{"formula": "interstitial H near the interface of pseudomorphic Si on Si0.75Ge0.25(001)", "case": "4.1 Å into the Si from interface 1, bonded to 2 Si at charge +1, bonded to 1 Si at charge -1", "xc": "r²SCAN", "remark": "one site in one model; a metastable level in HSE06; the same calculation in HSE06 missed its lab check", "thermodynamic charge-state transition energy (+1/0) from the valence band top of Si0.75Ge0.25 [eV]": 0.39, "thermodynamic charge-state transition energy (0/-1) from the valence band top of Si0.75Ge0.25 [eV]": 0.34}
{"formula": "a Si vacancy near the interface of SiO2 on relaxed Si0.75Ge0.25(001)", "case": "1.2 Å into the Si0.75Ge0.25 from interface 1, at a site bonded to 1 Ge + 1 O + 2 Si", "xc": "r²SCAN", "remark": "one site in one model; includes a wider rearrangement of the stack; its rebonding leaves an atom further out short of a bond; not converged with the cell's size; the same calculation in HSE06 missed its lab check", "thermodynamic charge-state transition energy (0/-1) from the valence band top of Si0.75Ge0.25 [eV]": 0.56}